| compound | space group | case | functional | remark | result |
|---|---|---|---|---|---|
| GaGe2Ru3 | P63/mmc | - | r2SCAN+SOC | doubtful: it includes the strain energy of another functional's geometry | ΔE relative to the P6/mmm ordered structure (60% unlike pairs) 89.12 meV/atom |
| CHgMn2 | R-3m | - | DFT (PBEsol) | - | ΔH_f 0.0 eV/atom |
| orthorhombic SnTi3 | - | pressure: 8 GPa | OFR2 | - | atomic volume 17 Å³/atom |
| ordered Al0.25Ga0.75N | Pmm2 | - | PET-OMat-S (machine-learned potential) | - | atomic volume 11 Å³/atom |